Calculated properties

At the DFT-HSE06 level, orthorhombic Sn₃PdInNi₆Sb in Pmm2 shows a calculated band gap of 0.00 eV. According to DFT-r2SCAN, a rhombohedral Cu₄BaP₂(101̄1) slab in R3̄m (3.4 Å slab) has a density of states within about 0.2 eV of the Fermi level of 0.370 states/eV per atom. According to HSE12s, a tetragonal Al₅Ni₄Ta(110) slab in P4/mmm (6.0 Å slab) has a work function of 4.69 eV. At the DFT-HSE06 level, a neutral Pd-on-Ge antisite defect in monoclinic Pd₄Zr₃Ge₂Si₂ in C2/m (33-atom simulation cell) shows a density of states within about 0.4 eV of the Fermi level of 0.331 states/eV per atom.